DFT results

1. Co5Al5Ga (space group Imm2): r2SCAN average bond length from Al to its 12 closest atoms 2.599 Å
2. Al2CdIr21 (space group Immm, orthorhombic): r2SCAN average bond length from Al to its 12 closest atoms 2.695 Å